Calculated properties

According to r2SCAN+rVV10, the short-circuited TiN(111)/Pca2_1-ZrO₂(001)/TiN(111) heterostructure with each electrode terminated by its Ti plane (8 cation planes thick, rock-salt TiN strained to fit the film, abrupt single-domain model, polarization counted from cubic fluorite, with 1/2 N added for each outermost cation at its top interface, polarized away from the top interface, at the interface that the polarization points away from) (remark: not checked against measurements) has an areal density of contacts from the film's N to the electrode's Ti of 11.3 per nm², a shortest length of contacts from the film's N to the electrode's Ti of 2.03 Å, a mean length of contacts from the film's N to the electrode's Ti of 2.13 Å, an areal density of contacts from the film's O to the electrode's Ti of 22.5 per nm², a shortest length of contacts from the film's O to the electrode's Ti of 2.07 Å and a mean length of contacts from the film's O to the electrode's Ti of 2.14 Å.

At the r2SCAN+rVV10 level, a shorted capacitor of wurtzite Al0.67Sc0.33N (0001) between Ti-ended TiN(111) electrodes (8 cation planes thick, ordered alloy with zigzag chains of the rarer cation, rock-salt TiN strained to fit the film, single domain, with Y in place of all the outermost cations at its top interface, polarized toward the top interface, at the interface that the polarization points toward) (remark: not checked against measurements; the electrode is strained by up to 5.6%; an interface reacted) shows an areal density of contacts from the film's N to the electrode's Ti of 21.7 per nm², a shortest length of contacts from the film's N to the electrode's Ti of 2.06 Å, a mean length of contacts from the film's N to the electrode's Ti of 2.09 Å, an areal density of contacts from the film's Y to the electrode's Ti of 43.4 per nm², a shortest length of contacts from the film's Y to the electrode's Ti of 2.93 Å and a mean length of contacts from the film's Y to the electrode's Ti of 3.51 Å.